DFT results

## O-site N in amorphous In-Ga mixed oxide ([In]:[Ga] = 3:1), mean over sites
HSE06 results
remark: a learned potential made the glass; not checked against measurements, and a related check on crystals missed
incorporation energy of ½N2 into the O vacancy (initial charge +2, final charge -1, Fermi energy at the CBM, negative if exothermic): 1.25 eV

## N_O in amorphous In-Ga-Zn-O (In:Ga:Zn = 2:1:1), at an O site originally bonded to In at 2.10 Å, In at 2.17 Å, In at 2.19 Å, In at 2.38 Å
r2SCAN results
remark: a learned potential made the glass; not checked against measurements, and a related check on crystals missed; one site in one model
incorporation energy of ½N2 into the O vacancy (initial charge 0, final charge -1, Fermi energy at the CBM, negative if exothermic): 0.00 eV
incorporation energy of ½N2 into the O vacancy (initial charge +2, final charge -1, Fermi energy at the CBM, negative if exothermic): -0.07 eV